Hf2CN (I41/amd); LAK; density of states within about 0.2 eV of the Fermi level 0.202 states/eV per atom
orthorhombic nickel monosilicide (Immm, #71); rev-vdW-DF2; density of states within about 0.2 eV of the Fermi level 0.532 states/eV per atom; mean Fermi velocity 4.366 10⁵ m/s
alpha-TiAu, +3.38% shear strain between [110] and [001]; LDA; density of states within about 0.2 eV of the Fermi level 0.513 states/eV per atom; mean Fermi velocity 4.185 10⁵ m/s; energy relative to the unstrained cell 6.044 meV/atom; shear stress 3.538 GPa
cubic Al4 Ti1 Y1 (F$\bar{4}$3m, #216); HSE06; density of states within about 0.2 eV of the Fermi level 0.339 states/eV per atom; shear modulus (Hill average) 73.07 GPa; Young's modulus (Hill average) 176.0 GPa; elastic constant C11 210.3 GPa; elastic constant C12 43.84 GPa; elastic constant C44 66.98 GPa
TaW2MoN4 (Pmm2); HISS; density of states within about 0.2 eV of the Fermi level 0.326 states/eV per atom
TaPt2SSe5 (P3m1), at 1 GPa; LDA; density of states within about 0.2 eV of the Fermi level 0.304 states/eV per atom
tetragonal Ge1 Ni2 Pd1 Pt1 Si1 (P4mm, #99); r2SCAN; density of states within about 0.2 eV of the Fermi level 0.166 states/eV per atom
orthorhombic C1 N3 Ti4 (Pmmm, #47), on the lattice of Hf4CN3; PBEsol; density of states within about 0.2 eV of the Fermi level 0.507 states/eV per atom